formula	space group	system	theory	result
hafnium zirconium bismuth phosphide Hf3ZrBi2P2	P3m1, No. 156	-	r²SCAN+SOC	volume 21.4 Å³ per atom
PtSnSe3	C2/m	+5.4% shear strain between [100] and [010]	r²SCAN+rVV10	calculated smallest direct gap 1.020 eV